crystal  system  functional  remark  result
wurtzite-type AlN substituted with calcium on 6.25% of the cation sites and compensating nitrogen vacancies on 2.08% of the nitrogen sites  stress-free, one quasi-random Al45Ca3N47 cell, single domain  r²SCAN+rVV10  this method missed its lab check  d33 9.9 pm/V; d31 -2.5 pm/V; d15 -3.2 pm/V; thin-film piezoelectric coefficient d33,f along c, substrate-clamped 8.33 pm/V
CH2OH* fragmentation step giving CH2* + OH* on an Ru(10-11) slab  -  rev-vdW-DF2  not checked against measurements  reaction energy relative to isolated adsorbed species, without coadsorbate interactions -1.16 eV
gas-phase reaction CoCp(vtms)(CO) → CoCp(CO) + SiMe3(vinyl)  vtms: vinyltrimethylsilane  a collision-limit estimate on PBE0-D3(BJ)  not checked against measurements; at the collision or kT/h limit  log10 of an upper bound on the high-pressure rate constant in s⁻¹ at 400 °C 13.1
low-density a-InGaZnO4 model with ρ = 5.24 g·cm⁻³  O atom (of those within 4 Å) whose 1s level changes most at an O vacancy (charge 0)  HSE06 on r²SCAN geometries  such values missed their lab check; a learned potential made the glass; some sites aren't minima in HSE06; some sites include a lasting rearrangement of the glass  average absolute ¹⁷O quadrupole coupling constant C_Q for the 5 sites where O is bonded to 1 In and 2 Ga 5.14 MHz; size of the quadrupole coupling C_Q of ¹⁷O (mean over the 7 sites where it's bonded to 1 In, 1 Ga and 1 Zn) 4.63 MHz